According to ωB97M-V//ωB97X-D3(BJ), gaseous Ti(MeCp)Br3 (name: tribromo(methylcyclopentadienyl)titanium) has a proportion of Ti 3d character in the extra electron's orbital in the optimised anion structure of 74 %, a proportion of Br 4p character in the extra electron's orbital in the optimised anion structure of 16 %, a contribution from outside the free atoms' occupied shells to the extra electron's orbital in the optimised anion of 6 % and a root-mean-square (RMS) radius of the orbital occupied by the extra electron in the geometry-optimized anion of 1.5 Å.